We ran PBE on CoFeNi9Pt [P4mm, No. 99] and found that its V/N is 11 Å^3/atom.